Simulation summary

rhombohedral InGaAsSb (space group R3m) by PET-OMAD-S (machine-learned potential) -> volume 28.4 Å³ per atom
monoclinic In5N2P3 (space group Cm), -1% (11-20) biaxial strain by DFT (PBEsol) -> volume 20.9 Å³ per atom
trigonal Zn3Mg3S5Se (space group P3m1), ε_[11-20] = -1.5%, uniaxial by r2SCAN meta-GGA -> volume 21.4 Å³ per atom
tetragonal Tl16Co7Sc6 (space group I4/mmm) by DFT (PBE) -> volume 20.9 Å³ per atom
orthorhombic TiSnPb2O6 (space group Amm2) by AM05 (remark: doubtful) -> volume 13.1 Å³ per atom
cubic HgPd3 (space group Pm-3m) by r2SCAN+rVV10 -> volume 16.0 Å³ per atom
tetragonal SnPbO2 (space group P4mm) by rVV10 -> volume 19.6 Å³ per atom
orthorhombic BiInAg (space group Imm2), ε_[010] = +2%, uniaxial by DFT (PBEsol) -> volume 24.1 Å³ per atom